Calculated properties

Task: estimate the r2SCAN molecular dynamics result for the recoil ejection of F from the surface of monoclinic HfO2(-111), OH-terminated with 2.3 terminal and 2.3 bridging groups per nm², where F substitutes for OH at 3.1 per nm² (T = 0 K, cell area A = 1.31 nm², E_recoil = 8.337 eV, outward and ⊥ surface, F bound to 2 substrate Hf atoms, height −1.11 Å relative to the topmost atom, single trajectory) (remark: the fragment may still share charge with the slab where its flight was stopped).
Answer: displacement of F along the outward surface normal after 5.99 fs 0.54 angstrom, displacement of F along the outward surface normal after 12.68 fs 1.07 angstrom, displacement of F along the outward surface normal after 19.1 fs 1.51 angstrom, displacement of F along the outward surface normal after 27.88 fs 2.04 angstrom, displacement of F along the outward surface normal after 36.88 fs 2.51 angstrom and displacement of F along the outward surface normal after 47.38 fs 3.01 angstrom